DFT results

crystal & system & functional & remark & initial-state O 1s core-level shift (CLS) from the mean O binding energy in the defect-free film [eV] & change in the atom's initial-state O 1s binding energy on introducing the defect [eV] \\
\hline
amorphous-phase InGaZnO$_4$ & O atom (of a hydroxyl; neighbours Zn at 1.98 Å (which has 4 O), In at 2.20 Å (6 O), In at 2.46 Å (6 O); H at 0.980 Å; 0.98 Å from the defect) at interstitial H (charge +1; as a hydroxyl; nearest metals Zn at 2.4 Å, In at 2.7 Å, In at 2.9 Å, Zn at 2.9 Å and In at 2.9 Å) & r²SCAN & not checked against measurements; a learned potential made the glass; includes a lasting rearrangement of the glass; without the cell's charged background, about 0.2 eV higher per unit of positive charge; with the core hole its sign may differ & 0.91 & 0.65 \\